Computed values

Task: estimate the HSE06 result for C8Hf5TaW2 (No. 10).
Answer: ΔE_f -0.7 eV/atom